Zr2NiSi (space group P-1) was studied in vdW-DF2, where its calculated VBM–CBM gap equals 0.00 eV.

Bi2Ge3O9 (space group P63/m) (+1.5% biaxial strain in the (0001) plane, other dimensions held) was studied in M06-SX, where its calculated lowest direct band-gap energy E_dir equals 4.936 eV.

Within r²SCAN+D3(BJ), C8H6Se2 (space group P21/c) (on the lattice of C8H6S2) (remark: without LO-TO splitting) is found to have a maximum zone-center phonon frequency (no LO-TO splitting) of 3257 cm^-1.

CH₇P₇O₄ (space group Pc, #7) (+2% biaxial strain parallel to (100)) was studied in r²SCAN+D3(BJ), where its volume equals 14.8 Å³/atom.

Within GFN1-xTB (tight binding), InAl₃P₄ (space group Amm2, #38) (+1% biaxial strain parallel to (100)) is found to have a volume of 23.0 Å³/atom.

Within PBEsol+SOC, UFe3B2 (space group P6/mmm) is found to have a D(E) averaged from about 0.2 eV below to about 0.2 eV above EF of 0.675 states/eV per atom.

Within HSE06 hybrid DFT, AgCu2PTe4 (space group Ama2) is found to have a calculated VBM–CBM gap of 0.00 eV.

CoNi₂Si₄ (space group R-3m, #166) was studied in r2SCAN meta-GGA, where its D(E) averaged from about 0.2 eV below to about 0.2 eV above EF equals 0.372 states/eV per atom, its Hill-averaged shear modulus GH equals 69.36 GPa, its E_Hill equals 183.9 GPa, its elastic constant C11 equals 248.9 GPa, its elastic constant C12 equals 178.4 GPa and its elastic constant C13 equals 97.79 GPa.